beta-trisilicon tetranitride, hafnium–hafnium defect pair (Hf_{Si}–Hf_{Si}), charge -1, spin 1/2, about C1 symmetry, nucleus: N with 2 Si at 1.67 to 1.68 Å and 1 Hf at 2.02 Å, 2.02 Å from the atom with the most spin / HSE06 hybrid DFT / isotropic ¹⁴N hyperfine coupling a: 8.14 MHz / axial ¹⁴N hyperfine coupling b (A∥ = a + 2b): 1.89 MHz / quadrupole coupling eQVzz/h of ¹⁴N: 1.44 MHz / field-gradient asymmetry η: 0.46 / net spin on the atom (in its Voronoi cell): 0.058 electrons / net s spin on the atom (in its PAW sphere): 0.003 electrons
oxidation of the Cd–Te bond in the CdTe cluster model Cd(OH)(H2O)2-TeH by Br2 in aqueous solution, microsolvated by 3 additional H2O, etchant at 1 M, multistep oxidative route, not the lowest identified / LC-ωPBE-D3(BJ)/SMD//B3LYP-D4 (remark: this method missed its lab check; rough, as a constrained structure stands in for a saddle; the vibrations don't confirm a saddle; the metal has fewer neighbors than in many solids, so may react far more easily than its film; the metal may hold too few waters; ωB97M-V's barriers on metals are below measured ones) / Gibbs energy barrier at 25 °C (largest rise from the reactants or any minimum reached first): 12.6 kJ/mol
cubic MgZn3Se4 (space group P-43m), indium at the magnesium position, atomically ordered alloy / DD-RSH-CAM (remark: a lower state may be missing; a charge may not be stable; this method missed its lab check) / transition level above valence band (+1/-1): 3.33 eV / transition level below conduction band (+1/-1): 0.04 eV
pristine Al(111), ordered monolayer of the phosphonic acid C6H7O3P (R-PO(OH)2 → RPO3H* + ½ H2, R = phenyl), grafting density 4.84 molecules/nm², 2 per simulation cell / rev-vdW-DF2 (remark: this kind of calculation missed its lab check; such changes were mostly too negative; a thicker slab binds a little more weakly) / change in work function on coating: -1.99 eV
gaseous IrF2(NH2), name: amidodifluoroiridium / binary-encounter-Bethe (BEB) theory on G0W0 levels//ωB97X-D3(BJ) (remark: not checked against measurements) / peak total electron-impact ionization cross section: 11.6 Å² / electron energy at the peak of the ionization cross section: 88 eV
interstitial O near the interface of SiO2 on Si(111), 6.2 Å into the amorphous SiO2 from interface 1, bonded to 2 Si at charge 0, bonded to 2 Si at charge -2, Fermi level at the VBM of Si, against O2 molecules / r2SCAN meta-GGA (remark: one site in one model; includes a wider rearrangement of the stack; not converged with the cell's size; its depth differs with its charge; not checked against measurements) / formation energy (charge -2): 1.47 eV
theta-aluminum(III) oxide, hydrogen–silicon defect pair (H_{i}–Si_{Al}), charge +1, spin 1/2, on the Al site with 4 O at a mean 1.77 Å, about C1 symmetry, nucleus: O with 1 H at 1.41 Å and 3 Al at 1.80 to 1.94 Å, 1.41 Å from the atom with the most spin / DD-PBE0 on HSE06 geometries (remark: this charge is never the stable one; the sign means little, as η is near 1) / quadrupole coupling eQVzz/h of ¹⁷O: 0.95 MHz
Pca21-phase ZrO2 in which Ce fills adjacent cation planes normal to a in turn, on 12.5% of the cation sites, stress-free Zr28Ce4O64 cell, monodomain, 1 = long axis, 3 = polarization direction with fluorite as the nonpolar reference / DFT-LDA (remark: not checked against measurements) / elastic constant C11: 373 GPa / elastic constant C22: 375 GPa / elastic constant C33: 343 GPa / elastic constant C23: 127 GPa / elastic constant C13: 127 GPa / elastic constant C12: 163 GPa
orthorhombic HfSi2 (hafnium disilicide) (space group Cmcm), (100) cleavage, C49 structure, axes c < a < b, cut through an atomic plane whose atoms are split between the two faces, 1 Hf + 1 Si per cell outermost on one face and 1 Hf + 3 Si per cell on the other / r2SCAN meta-GGA / longitudinal elastic stiffness along the plane's normal: 261 GPa
amorphous In-Ga oxide (In:Ga = 3:1), In atom (with a share of the trapped electrons; neighbours O at 2.15, 2.15, 2.20, 2.28 and 2.33 Å; nearest metal In at 2.96 Å; 3.13 Å from the defect) at interstitial H (charge -1; as a hydroxyl; nearest metals Ga at 2.4 Å, In at 2.6 Å, In at 2.7 Å, In at 2.8 Å and In at 2.9 Å) / LAK on r2SCAN geometries (remark: such values missed their lab check, which had only other elements; a learned potential made the glass; metals trap two of the electrons, and in HSE06 such forms are almost never as stable as charge +1; includes a lasting rearrangement of the glass) / quadrupole coupling C_Q of ¹¹⁵In: -131 MHz / field-gradient asymmetry η: 0.14
diffusion of the O self-interstitial along the (100) twin boundary in monoclinic HfO2, charge state q = -2 / HSE06 hybrid DFT (remark: the same calculation in r2SCAN missed its lab check; no finite-size charge correction) / migration barrier (along [010]): 0.62 eV / migration barrier (along [001]): 0.22 eV / migration barrier in the easiest direction minus the bulk's: -0.02 eV
aqueous cleavage of the Si-Si bond of SiF3-SiH2PH2 (a cluster model of phosphorus-doped silicon) by F⁻, plus 3 explicit H2O, etchant conc. 1 M, proceeding associatively / ωB97M-V/SMD//B3LYP-D4 (remark: this method missed its lab check) / gas-phase electronic part of the Gibbs energy barrier at 25 °C: 82.3 kJ/mol / continuum solvation part of the Gibbs energy barrier at 25 °C: -11.7 kJ/mol / zero-point part of the Gibbs energy barrier at 25 °C: -4.0 kJ/mol / thermal enthalpy part of the Gibbs energy barrier at 25 °C: -3.8 kJ/mol / entropic (-TΔS) part of the Gibbs energy barrier at 25 °C: 4.8 kJ/mol
a-SiO2 terminated by OH at an areal density of 4.1 nm⁻², band of the C-C stretch of CH3 bonded to C (the lower in wavenumber of 2 such; 2 modes per cell) at the reacting site after the step O-H* + SiMe3(NEt2) → O-SiMe2(NEt2)* + CH4, simulation cell of 1.5 nm² / r2SCAN+rVV10 (remark: such values missed their lab check in r2SCAN+rVV10; one small patch, and a learned potential made the glass; the product may have lower forms) / harmonic wavenumber (intensity-weighted mean): 895 cm-1
m-zirconium(IV) oxide, silicon–nitrogen defect pair (Si_{Zr}–N_{O}), charge 0, spin 1/2, on the O site with 4 Zr at a mean 2.21 Å, about C1 symmetry, nucleus: O with 1 Si at 1.65 Å and 2 Zr at 2.09 to 2.19 Å, 2.66 Å from the atom with the most spin / HSE06 hybrid DFT (remark: this charge is never the stable one) / principal ¹⁷O hyperfine value (smallest in size): -3.11 MHz / principal ¹⁷O hyperfine value (middle in size): -3.18 MHz / principal ¹⁷O hyperfine value (largest in size): -13.9 MHz / core-polarization part of the isotropic ¹⁷O hyperfine coupling: 2.63 MHz
polar Pca2₁ ZrO2 containing Zn on 3.12% of cation sites together with compensating O-site vacancies on 1.56% of O sites, film constrained in plane to the (111) net of the polar phase, biaxially strained by +2%, own lowest-energy orientation, alloy modeled by one Zr31ZnO63 SQS / r2SCAN+rVV10 (remark: not checked against measurements) / shortest edge of the pseudocubic cell: 5.100 Å / middle edge of the pseudocubic cell: 5.122 Å / longest edge of the pseudocubic cell: 5.319 Å
Ti5Si3 (space group P63/mcm), Mg on Ti's site, the lowest of the inequivalent sites / PBEsol on r2SCAN geometries (remark: not checked against measurements) / solution energy (against bulk Mg and bulk Ti): 1.43 eV